Computed values

Zn$_3$Cd$_2$O$_5$ (Pna2$_1$) / HSE06 hybrid DFT / theoretical direct band gap: 1.76 eV / theoretical SOC-corrected band gap: 1.75 eV [measured: Cd0.4Zn0.6O (alloy, wurtzite, P63mc): optical gap = 2.95 eV (direct, electrodeposited polycrystalline film, optical transmission)]
SrCu2GeSe4 (Ama2) / HSE06 hybrid DFT / theoretical direct band gap: 1.86 eV
NbAlCl$_8$ (Immm) / HSE06 hybrid DFT / theoretical bandgap energy: 3.49 eV
Cs$_2$AsSe$_2$ (C2/m) / HSE06+D3 / theoretical direct band gap: 2.28 eV / crystallographic density D$_x$: 4.51 g/cm³
CuNaTe (I4$_1$md) / r2SCAN meta-GGA / crystallographic density D$_x$: 4.84 g/cm³ / energy relative to the most stable decomposition products: 70 meV per atom / E$_{coh}$: 2.96 eV/atom
Ti10SiSb5 (I422) / r2SCAN meta-GGA / crystallographic density D$_x$: 6.45 g/cm³ / energy relative to the most stable decomposition products: 22 meV per atom / E$_{coh}$: 4.62 eV/atom / N(E$_F$): 0.92 per eV per atom
Hf$_5$ScN$_4$ (C2/m) / r2SCAN meta-GGA / atomic volume: 13.9 Å³/atom
Ca$_6$SrRb$_2$ (P$\bar{3}$m1) / r²SCAN+rVV10 (remark: the magnetic order is undecided) / maximum local magnetic moment: 0.05 μ_B / net magnetization: 0.00 T / absolute DOS spin polarization at E$_F$: 0.00 % / magnetic energy difference ΔE = E$_{other}$ − E$_{FM}$ (lowest-energy other order): -3 meV per magnetic atom
V$_5$O$_{12}$(110) (P$\bar{1}$), on: cation / r²SCAN+U / H$_2$O adsorption energy at a metal or metalloid cation site: -1.01 eV / NH$_3$ adsorption energy at a metal or metalloid cation site: -1.46 eV / adsorption energy difference (H$_2$O minus NH$_3$) at a metal or metalloid cation site: 0.45 eV
InTa$_{36}$Si$_{17}$C$_{18}$ (Cm) / r2SCAN meta-GGA / crystallographic density D$_x$: 12.17 g/cm³ / energy relative to the most stable decomposition products: 142 meV per atom / E$_{coh}$: 7.51 eV/atom / N(E$_F$): 0.31 per eV per atom
VTiO$_4$(110) (Pma2) / r2SCAN meta-GGA / E$_{vac}$ − E$_F$: 5.34 eV
Lu$_2$I$_2$Cl (C2/m) / the study of doping limits (r²SCAN+rVV10, against HSE06's band edges) / p-type Fermi-level pinning energy above the valence-band maximum: 0.03 eV / n-type doping limit below the conduction band minimum: -0.79 eV